Simulation summary

## reaction Mo((CH3)3CN)2(N(CH3)2)2* → Mo(CH3C(CH2)(CH3)N)((CH3)3CN)(N(CH3)2)2* + H* on Mo(110) precovered with 3.4 C2H5 per nm², slab cell with a surface area of 1.75 nm²
harmonic transition-state theory on RPBE//rev-vdW-DF2 results
remark: the layer rearranges into a higher form than its reference, and a lower one may exist; may be too fast, as any rise to the separated fragments isn't counted
log10(reaction probability per collision from the gas) at 300 °C, site blocking by the layer ignored: -46.3

## reaction Ru(EtCp)2* → Ru(EtCp)* + (EtCp)* on Ru(0001) precovered with 10.1 H per nm², slab cell with a surface area of 1.59 nm²
harmonic transition-state theory on optB88-vdW//rev-vdW-DF2 results
remark: the same calculation in rev-vdW-DF2 missed its lab check on clean surfaces' barriers; the search may have missed a lower arrangement of the layer; any barrier to entering the layer is left out; DFT didn't follow the whole path; may be too fast, as any rise to the separated fragments isn't counted
log10(reaction probability per collision from the gas) at 300 °C, site blocking by the layer ignored: -6.1